Computed values

When a bilayer of PtSSe (S-Pt-Se from the bottom) on GaS with its upper layer shifted 5/6 of the cell's long diagonal from AbbA AcB stacking (sites lettered from the bottom, anions in capitals, strained to a common lattice, AbbA BaC is at 1/3) is calculated with r2SCAN+rVV10 (remark: not checked against measurements), the energy relative to AbbA BaC stacking is 48.23 meV per unit cell, the interlayer spacing between the facing atomic planes is 3.464 Å and the electrostatic potential step (vacuum above minus below) is 624.8 mV.